Within DFT (r2SCAN), MnGe2 (#140) is found to have a density ρ of 7.29 g cm⁻³, an E_coh of 3.59 eV per atom and a Fermi-level density of states of 0.458 per eV per atom. Within r2SCAN+rVV10, MgNi2SbO6 (R3) is found to have a heat of formation of -1.72 eV per atom.